Simulation summary

Fe7Tc(AsO4)8 (Pm) | r²SCAN+U | E_form: -1.50 eV/atom
(001) Sb3Te surface (Cmcm) | r²SCAN+rVV10 | work function Φ: 4.20 eV
inverse spinel magnesium indium oxide (Imma), neutral O vacancy (V_O) | r2SCAN | vacancy-induced change in total magnetic moment: 0.00 Bohr magnetons
molybdenum dinitride (MoN2) (P-6m2), Si at an interstitial site (Si_i) | r2SCAN (remark: with the framework broken) | Si–host binding energy for a single guest atom: -5.36 eV
Sc4Sb3Te (Cmmm) | RPBE | ΔE_H (RPBE): 0.39 eV | DFT-RPBE OH adsorption energy: -0.97 eV | H adsorption energy minus OH adsorption energy (RPBE): 1.36 eV
In31IrTe16Se32 (Cm), (111) surface | r²SCAN+rVV10 (remark: perhaps lowered by a distortion) | surface energy per unit area: 0.46 J/m2
CrGaNiO4 (P4122) | r2SCAN | modulus of rigidity (G): 87 GPa | Young's modulus: 230 GPa
barium magnesium fluoride (BaMgF4) (Cmcm) | r²SCAN+rVV10 | total magnetic moment per atom: 0.00 μB per atom
In7AlSb8 (F-43m) | HSE06 | total magnetic moment per atom: 0.00 μB per atom
Sr23CuZr3NbO32 (Amm2), no spin | r2SCAN | density: 4.73 g/cm³ | cohesion energy: 5.71 eV/atom
strontium bromide iodide (SrIBr) (Pnma) | r²SCAN+rVV10 | total magnetic moment per atom: 0.00 μB per atom
InAl3As4 (P-43m), Ge on As's site | r²SCAN, against HSE06's band edges | energy separation between the deepest defect level and the nearest band edge: 0.47 eV | germanium acceptor ionization energy: 0.47 eV
(131) CuHf4N2 surface (Cmcm) | r2SCAN | surface energy per unit area: 2.18 J/m2
AuNa5O3 (C2/m) | HSE06 | calculated electronic band gap: 3.52 eV
Sc2PTe (R-3m) | r2SCAN | density: 4.71 g/cm³ | signed distance to the hull of all other phases (positive above): 36 meV/atom | cohesion energy: 5.01 eV/atom | DOS at EF: 0.45 per eV per atom
diniobium carbide (Nb2C) (Pnma), (101) surface plane | r2SCAN | work function Φ: 3.63 eV
TiVTc2 (Fm-3m) | r2SCAN | bulk modulus: 243 GPa
Au3RhBa6 (P21/c) | r2SCAN | density: 6.35 g/cm³ | signed distance to the hull of all other phases (positive above): 18 meV/atom | cohesion energy: 3.34 eV/atom | DOS at EF: 0.65 per eV per atom
Sr2SiTe2Se2 (P21/m) | a learned potential, harmonic, on a structure that the potential relaxed and DFT didn't | frequency of the softest zone-centre optic mode with a machine-learning interatomic potential (negative when imaginary): 25 cm⁻¹ | highest Γ-point phonon frequency without LO-TO splitting (machine-learning potential): 419 cm⁻¹ | lowest phonon frequency at cell-doubling wavevectors from a machine-learning potential (negative if imaginary): 21 cm⁻¹ | frequency of the most unstable phonon mode with a machine-learned interatomic potential (negative, or 0 if all modes are stable): 0 cm⁻¹ | maximum phonon frequency (machine-learning potential): 428 cm⁻¹ | average phonon frequency from a machine-learning interatomic potential: 144 cm⁻¹
InSc3S6 (Fdd2) | HSE06 with spin-orbit coupling | calculated electronic band gap: 2.28 eV
Y3C (Immm) | rev-vdW-DF2 | E_form: -0.21 eV/atom
half-Heusler MgLiAs | G0W0 with spin-orbit coupling | calculated electronic band gap: 2.45 eV
ScNiMg2PO3 (P4/nmm) | r2SCAN | volume: 13.3 A^3/atom
MoMg3O6 (R3) | r2SCAN | E_form: -2.66 eV/atom
silver indium selenide (AgInSe2) (R-3m) | r²SCAN+rVV10 | density: 7.13 g/cm³ | signed distance to the hull of all other phases (positive above): 23 meV/atom | cohesion energy: 3.28 eV/atom | DOS at EF: 0.17 per eV per atom [experiment: AgInSe2 (I-42d): cohesive energy 3.122 eV per atom (heat of atomization); AgInSe2 (chalcopyrite, I-42d): density 5.81 g/cm³ (X-ray)]
(30-2) monoclinic Pt2LaGe2 surface (P21/c) | r2SCAN | surface energy per unit area: 1.15 J/m2
Rh3ZrB (Pm-3m) | r2SCAN | E_form: -0.80 eV/atom
Sn2Ir (Fm-3m) | r2SCAN | modulus of rigidity (G): 36 GPa | Young's modulus: 99 GPa
perovskite MoCaO3 | r²SCAN+U | modulus of rigidity (G): 83 GPa | Young's modulus: 216 GPa
η2-CuAl (C2/m), (010) surface | RPBE (remark: on (010), nearest to Al) | RPBE activation energy for O2 dissociation from the gas phase: 0.00 eV
(0001) Hf5Ge3B surface (P63/mcm) | r2SCAN | surface energy per unit area: 2.04 J/m2
Zn2AlO2N (Cmc21) | HSE06 | calculated electronic band gap: 3.31 eV